First-principles data

MgZn2 (No. 15), (001) surface plane, 9.7 Å film / r²SCAN / average nearest-neighbor distance 2.731 Å / separation of the film's two opposite outermost atomic planes 7.616 Å / min. internuclear distance 2.713 Å
Fr2NaTlCl6 (No. 225), Tl_{Na}^{×} defect, 40-atom cell / HSE / calculated largest eigenvalue gap in the neighborhood of the Fermi level 2.215 eV / calculated HOMO-LUMO gap 2.200 eV
Sc3NiAl3Si2, (10-10) film, about 11 Å thick (on the ordered crystal's own axes), with Ti for the outermost Sc / GGA-PBEsol / average nearest-neighbor distance 2.534 Å / vertical height h between the lowest and highest atoms 9.605 Å / nearest-neighbor distance between a substituted site and the rest of the film 2.427 Å
TiMoAlN (No. 186), W_{Mo} defect, 1 in 8 / r²SCAN / electronic density of states near the Fermi level (within about 0.4 eV) 0.552 states/eV per atom
In3AlP2Sb2 (No. 1) / r²SCAN / unit cell dimension a 4.321 Å / b lattice parameter 8.298 Å / lattice parameter c 13.47 Å
BaZn2AlGe (No. 107), (100) surface plane, 13.3 Å film / r²SCAN / average nearest-neighbor distance 2.760 Å / separation of the film's two opposite outermost atomic planes 11.53 Å / min. internuclear distance 2.520 Å
Ti2Ag (No. 139), As_{Ti} defect, 1 in 18 / SCAN+rVV10 (remark: doubtful: it includes the strain energy of another functional's geometry) / substitution energy -0.89 eV
MnP-type ZrTe (No. 62), (110) surface plane, 10.0 Å film / r2SCAN+D3(BJ)-ATM+SOC / electron work function 3.83 eV
HfMnIr2Co2Al2 (P-4m2), neutral Co-on-Hf antisite, 32-atom cell, from the pure elements / AM05 (remark: doubtful: it includes the strain energy of another functional's geometry) / ΔE_f 2.93 eV
Cr2CuC (No. 59) / PET-OMat-S (machine-learned potential) / enthalpy of formation 0.07 eV/atom
Ca2CdSbBi (Cmc21) / GGA-PBEsol (remark: without LO-TO splitting) / ω_max(Γ) 228 cm-1
Cs2SiH6 (No. 225), (110) surface plane, 11.8 Å film / DFT-LDA / CBM depth below vacuum 2.34 eV
Li2PbGeSe4 (No. 121), (100) surface plane, 3.4 Å film / optPBE-vdW / calculated smallest valence-to-conduction band gap at the same k-point 1.891 eV
MgLa2Al (No. 123), (110) surface plane, 10.7 Å film / r²SCAN (remark: doubtful: the cells may differ in a second way, such as a distortion that only some of them made, so their differences needn't come from the stated change) / electronic density of states near the Fermi level (within about 0.2 eV) 1.101 states/eV per atom
CuNiIrS4 (Imma), Co substituting for Ni, 1 in 4 / optB88-vdW (remark: doubtful: it includes the strain energy of another functional's geometry) / substitution energy -0.31 eV
Au3Cu3Ga (No. 176), (0001) surface plane, 11.2 Å film / r²SCAN / surface energy σ 0.99 J/m²
RuIr (No. 187), (11-20) surface plane, 5.4 Å film / rev-vdW-DF2 (remark: doubtful: it includes the strain energy of another functional's geometry) / surface energy σ 3.69 J/m²
Cs2Li2HfSe4 (No. 21), Rb_{Cs} defect, 1 in 8 / HSE / calculated largest eigenvalue gap in the neighborhood of the Fermi level 3.492 eV / calculated HOMO-LUMO gap 3.492 eV
HfNb4MoN6 (R3), C substituting for N (site 1 of 2), 8.33% C / DFT-LDA / electronic density of states near the Fermi level (within about 0.4 eV) 0.265 states/eV per atom
MnAl (No. 221), (110) surface plane, 18.5 Å film / optB86b-vdW / electron work function 4.63 eV
CdO (P63/mmc), (0001) surface, 7.1 Å film / HSE / CBM depth below vacuum 4.23 eV
CoNi5Cu4 (No. 123), Zn_{Cu} defect (site 2 of 2), 25% Zn / HSE (remark: doubtful: the cell isn't fully relaxed) / electronic density of states near the Fermi level (within about 0.4 eV) 0.337 states/eV per atom / spin polarisation in the vicinity of the Fermi level -33.42 % / total spin moment per cell 4.978 μ_B / highest spin moment of any atom 2.023 μ_B
Bi2Se3 (P21/m), (100) surface, 21.7 Å film / HSE / CBM depth below vacuum 4.42 eV
Sc3GeS2 (No. 164), (11-20) surface plane, 3.7 Å film / r²SCAN / average nearest-neighbor distance 2.493 Å / separation of the film's two opposite outermost atomic planes 2.641 Å / min. internuclear distance 2.434 Å
MgInAl (P4/nmm) / HSE12s / electronic density of states near the Fermi level (within about 0.2 eV) 0.454 states/eV per atom
Al2O3 (No. 60), vanadium substitutional on aluminum, 1 in 16 / r²SCAN / total spin moment per cell 2 μ_B
Hf3Pt2S3Se7 (No. 156) / HSE06+D3(BJ) / calculated largest eigenvalue gap in the neighborhood of the Fermi level 0.586 eV / calculated HOMO-LUMO gap 0.586 eV
AgNCO (No. 11), Ru_{Ag} defect, 1 in 8 / rVV10 / calculated HOMO-LUMO gap 0.339 eV
KCuBi2S4 (No. 4) / BEEF-vdW / calculated largest eigenvalue gap in the neighborhood of the Fermi level 0.792 eV / calculated HOMO-LUMO gap 0.792 eV
Fe2Co2Ni (No. 107), (110) surface plane, 3.5 Å film / r²SCAN / electronic density of states near the Fermi level (within about 0.2 eV) 0.686 states/eV per atom / spin polarisation in the vicinity of the Fermi level -58.07 % / highest spin moment of any atom 3.208 μ_B
Ta (No. 194), (0001) surface plane, 13.7 Å film / MS0 / electron work function 3.24 eV; vs experimental value: Ta (Im-3m): work function 4.07 eV (thermionic emission)
Zn3Cd3Sn5GeAs12 (P1) / r²SCAN / energy relative to the composition-weighted average of ZnCdGe2As4 and ZnCdSn2As4 in their P1 forms 4.405 meV/atom